Calculated properties

| formula | case | method | remark | result |
|---|---|---|---|---|
| amorphous SiO2 with 4.1 OH per nm² | C atom (in C2H6Al; bonded to 3 H and Al; one of 2 alike) of reacted AlHMe2 (split into C2H6Al (on O) and H (on Si)), coverage 0.69 per nm² | r2SCAN on r2SCAN+rVV10 geometries | one small patch, and a learned potential made the glass; the surface is metastable, as it has a lower form; other products may be lower | Bader charge of C (ground state) -0.63 e; Bader charge of C (with the core hole, counting its charge) -1.37 e; adsorbate's gain of Bader electrons with the core hole (which overstates the charge transfer) 0.10; range of the initial-state C 1s shifts over the like atoms (highest less lowest) 0.13 eV |
| Er-doped tetragonal (P42/nmc) HfO2 with Er on 6.25% of cation sites and compensating vacancies on 1.56% of O sites | in-plane lattice fixed to the polar phase's (111) plane at -2% biaxial strain, most stable orientation of this phase, one Hf30Er2O63 special quasirandom structure | GGA-PBEsol | not checked against measurements; the tetragonal cell is distorted, and is tetragonal only on average | mean optical permittivity 5.03 |
| In-Ga-Zn oxide (amorphous, 5:1:6 metal atomic ratio) | O atom (neighbours In at 2.11 Å (which has 5 O), In at 2.24 Å (6 O), In at 2.25 Å (5 O), In at 2.26 Å (5 O); 3.46 Å from the defect) at interstitial H (charge -1; as H on metal; nearest metals In at 1.9 Å, In at 2.0 Å, In at 2.2 Å, Zn at 2.9 Å and In at 3.5 Å) | LAK on r2SCAN geometries | such values missed their lab check; a learned potential made the glass; usually not the lowest form at this charge; includes a lasting rearrangement of the glass | quadrupole coupling C_Q of ¹⁷O -2.02 MHz; field-gradient asymmetry η 0.85 |
| amorphous InGaZnO4 generated with a cooling rate of 3 K/ps | O atom (bonded to 1 In, 1 Ga and 1 Zn; 2.98 Å from the defect) at an O vacancy (charge 0; the missing O was bonded to 1 In, 1 Ga and 2 Zn; nearest metals Ga at 1.6 Å, Zn at 1.9 Å, Zn at 2.5 Å, In at 2.5 Å and Ga at 3.5 Å) | LAK on r2SCAN geometries | such values missed their lab check; a learned potential made the glass | quadrupole coupling C_Q of ¹⁷O 4.59 MHz |